## Rb2Li2ZnCdSe4 (C222, orthorhombic)
r2SCAN results
atomic volume: 25.7 Å3/atom

## MgCdHg2Se4 (I-42m)
WC results
remark: doubtful: it includes the strain energy of another functional's geometry
heat of formation: -0.55 eV atom⁻¹

## Mg3ZnO2S2 (Pmm2, orthorhombic)
HISS results
electron effective mass: 0.33 m_0

## TaWGeSi3 (P4mm, tetragonal), (100)-plane biaxial strain: +1.6%, cell clamped out of plane
PBEsol results
DOS near E_F (about ±0.2 eV): 0.243 states/eV per atom
strain energy per atom: 10.54 meV per atom
average in-plane normal stress (+ tensile, − compressive): 7.157 GPa